Simulation summary

When conduction electrons in ordered ZnSe0.8S0.2 (R3m) is calculated with r2SCAN with spin–orbit coupling, the Seebeck coefficient at 600 K (doping 1e+18 per cm³) is -338 μV/K, the Seebeck coefficient at 600 K (doping 1e+19 per cm³) is -157 μV/K and the Seebeck coefficient at 600 K (doping 1e+20 per cm³) is -46 μV/K.
When conduction electrons in Hf3GeO8 (I-42m) is calculated with HSE06 with spin–orbit coupling, the Seebeck coefficient at 600 K (doping 1e+18 per cm³) is -773 μV/K, the Seebeck coefficient at 600 K (doping 1e+19 per cm³) is -575 μV/K, the Seebeck coefficient at 600 K (doping 1e+20 per cm³) is -378 μV/K and the Seebeck coefficient at 600 K (doping 1e+21 per cm³) is -192 μV/K.